DFT results

At the r2SCAN+D3(BJ) level, Y<sub>2</sub>Bi<sub>2</sub>Se<sub>3</sub>Te<sub>3</sub> (Cm) (-3% equibiaxial strain in (100)) (remark: doubtful) shows an effective mass of electrons of 0.66 m₀.
According to PBE, TaVRe2 (P2/m) has a mean atomic volume of 15.3 Å3/atom.
According to rev-vdW-DF2, AlPTe<sub>4</sub> (I222) has a mean atomic volume of 32.3 Å3/atom.
According to LDA, HfZrSn2S8 (Pm) has a calculated VBM–CBM gap of 0.69 eV.